Calculated properties

r2SCAN run on PdPt2B2 (Cc) finished: bulk modulus = 231 GPa
r²SCAN+rVV10 run on Ba2SbI (R-3m) finished: bulk modulus = 24 GPa
r²SCAN+U run on NbTiO4 (P21/c) finished: bulk modulus = 213 GPa
r2SCAN run on NdCr2B6 (Immm) finished: bulk modulus = 203 GPa
r²SCAN+rVV10 run on SnInF3 (Cm) finished: bulk modulus = 11 GPa
r²SCAN+U+rVV10 run on TiCrIn2F8 (P-1) finished: bulk modulus = 42 GPa
r2SCAN run on PdAu4Sn (C2/m) finished: bulk modulus = 136 GPa
r2SCAN run on PdTiF6 (R-3) finished: bulk modulus = 21 GPa
r²SCAN+rVV10 run on Bi3La6As2Te (C2/m) finished: bulk modulus = 60 GPa
r2SCAN run on CsHSO4 (P21/c) finished: bulk modulus = 18 GPa
r2SCAN run on Al2Zr4S (C2/m) finished: bulk modulus = 119 GPa
r²SCAN+rVV10 run on RhSr2P (R3m) finished: bulk modulus = 33 GPa
r2SCAN run on AlAgPdMg (F-43m) finished: bulk modulus = 114 GPa
r2SCAN run on EuMoO4 (I41/a) finished: bulk modulus = 80 GPa
r2SCAN run on Fe2Sr2OSe2F2 (I4/mmm) finished: bulk modulus = 74 GPa
r²SCAN+rVV10 run on layered double perovskite CdBi2Cs4Cl12 finished: bulk modulus = 20 GPa